First-principles data

amorphous In-Zn oxide (In:Zn = 5:1), O atom (bonded to 3 In and 1 Zn; 3.03 Å from the defect) at an O vacancy (charge +2; the missing O was bonded to 3 In and 1 Zn; nearest metals Zn at 1.3 Å, In at 2.3 Å, In at 2.4 Å, In at 2.9 Å and Zn at 3.2 Å); DFT-r2SCAN (remark: not checked against measurements; a learned potential made the glass; includes a lasting rearrangement of the glass; without the cell's charged background, about 0.2 eV higher per unit of positive charge; with the core hole its sign may differ); initial-state O 1s binding-energy shift (relative to its element's mean in the defect-free film) 0.49 eV; initial-state O 1s binding-energy shift (relative to the same atom without the defect) 0.03 eV
(1̄11) face of monoclinic-phase HfO₂ hydroxylated to 2.3 terminal and 2.3 bridging OH nm⁻² with 2.3 coadsorbed H₂O nm⁻², surface O atom (bonded to 2 H and Hf; donating an H bond to O; 0.2 Å below the adsorbate-free surface's top heavy atom) beside intact adsorbed MoO2Cl2, coverage 0.76 per nm²; PBEsol ΔSCF on r2SCAN+rVV10 geometries (remark: its lab check passed, but had no case like this; a bond of the surface opens); core-level O 1s binding energy (from the vacuum level of the adsorbate-free surface, calibrated to one measured line) 538.31 eV; core-level O 1s binding-energy shift (relative to the substrate's own line) 3.43 eV